Calculated properties

With r²SCAN, we obtain for a hafnium dopant on a titanium site (14-fold site) in Ti10Sn7 (space group P-31m) (sublattice concentration 1/20) an a-axis lattice constant of 8.214 Å, a c lattice constant of 5.601 Å, an average distance from the impurity site to the 14 nearest atoms of 3.082 Å and a volume change per atom of 0.805 %.

Calculations on ordered Ga0.5Al0.5N (space group Cm) with r²SCAN yield an a-axis lattice constant of 11.55 Å, a lattice constant b of 3.146 Å and a c lattice constant of 7.457 Å.

Calculations on the CsCl-type OsAl(110) surface (t_film = 12.7 Å) with r²SCAN+rVV10 (remark: doubtful: it includes the strain energy of another functional's geometry) yield a surface energy of 3.0 J/m².

With MS0, we obtain for a slab model of the (100) surface of CeCu2Si2 (thickness ~8 Å, La replacing the outermost Ce atoms) a density of states within about 0.2 eV of the Fermi energy of 0.663 states/eV per atom.

Calculations on Ag3Ga2AlSe6 (space group I-4) with PET-OMat-S+D3(BJ) (machine-learned potential) yield an atomic volume of 25 Å³/atom.

Calculations on InCu5Ga2 (space group I4/mmm) with HSE yield a density of states within about 0.4 eV of the Fermi energy of 0.185 states/eV per atom.

With r²SCAN, we obtain for neutral antisite vanadium on the tungsten sublattice in V3W (space group Fm-3m) (32-atom supercell, W-rich conditions) an E_form of 0.2 eV.

With r²SCAN+rVV10, we obtain for Ni2AlP (space group P2_1/c) a formation energy per atom of -0.6 eV atom⁻¹.

Calculations on the Y2AuZn(110) surface (space group Fm-3m) (t_film = 5.0 Å) with r²SCAN yield an average nearest-neighbor distance ⟨d_NN⟩ of 2.894 Å, a z_max − z_min of the slab's atomic positions of 2.580 Å and a minimum interatomic distance of 2.852 Å.

Calculations on NbMoWPt2Si6 (space group Cm) with r²SCAN yield a density of states within about 0.4 eV of the Fermi energy of 0.434 states/eV per atom, a G_Hill of 73.48 GPa, an E_VRH of 195.9 GPa, a ΔE_mix vs. Cm NbMo2Pt2Si6 and Cm NbW2Pt2Si6 of -0.079 meV atom⁻¹, an isotropic Poisson ratio (VRH) of 0.333 and a longitudinal acoustic velocity (polycrystalline average) of 5.495 km/s.

Calculations on a neutral missing nitrogen atom in Zr4C2NO (space group R-3m) (32-atom supercell) with HSE yield a density of states within about 0.4 eV of the Fermi energy of 0.240 states/eV per atom.

Calculations on the (10-10) surface of Sc2Mn3Ge (space group P63/mmc) (4.2 Å film) with GGA-PBEsol yield a vacuum work function of 3.4 eV.